amorphous InGaZnO4 of low density (5.24 g/cm³), In atom (with a share of the trapped electrons; neighbours O at 2.07, 2.22 and 2.26 Å; nearest metal In at 2.81 Å; 4.02 Å from the defect) at an O vacancy holding one H (charge -1; as H on metal; the missing O was bonded to 2 Ga and 1 Zn; nearest metals Ga at 1.8 Å, Zn at 2.0 Å, Ga at 2.8 Å, Zn at 3.1 Å and Zn at 3.6 Å) by DFT (r2SCAN) (remark: not checked against measurements; a learned potential made the glass; it may ionize in a larger cell; metals trap two of the electrons, and in HSE06 such forms are almost never as stable as charge +1; without the cell's charged background, about 0.2 eV higher per unit of positive charge; with the core hole its sign may differ) => initial-state In 1s binding-energy shift (relative to its element's mean in the defect-free film) 0.14 eV, initial-state In 1s binding-energy shift (relative to the same atom without the defect) -0.21 eV